First-principles data

With r²SCAN, we obtain for hexagonal V2TaC3 in P-6m2, hexagonal (remark: doubtful: it includes the strain energy of another functional's geometry) a ΔHf of -0.5 eV per atom. Calculations on GeSiC2 in P-6m2 with vdW-DF-cx yield an electron effective mass m* of 0.39 m_e.